{"compound": "Fe3Co7", "space_group": "P4/mmm", "system": "(110) face", "method": "DFT (r2SCAN)", "O adsorption energy (r2SCAN) [eV]": -0.67}